First-principles data

Compound & Symmetry & Functional & Remark & Excess enthalpy over a mechanical mixture of I4/mcm SrTiO$_3$ and I4/mcm BaTiO$_3$ [meV/atom] \\
\hline
BaO$_6$SrTi$_2$ & Fm$\bar{3}$m & PBEsol & doubtful: the cell and its end members may not have kept one structure & 6.225 \\